DFT results

With HSE06-D3(BJ)//r2SCAN+rVV10, we obtain for the etch step (*O)3Si(SH) + HF(g) + H2O(g) → (*O)2SiF(SH) + *OH + H2O(g) (HF breaking the Si-O back bond, with H2O as the proton's relay) on OH-terminated SiO2(101) (α-cristobalite, single silanols, 4.9 OH nm⁻²) (cell area 1.63 nm²) (remark: r2SCAN+rVV10 missed its lab check on barriers) an activation barrier (from the adsorbed state) of 1.51 eV, a transition-state energy (relative to the separated reactants) of 0.20 eV and a reverse barrier (from the adsorbed products) of 0.19 eV.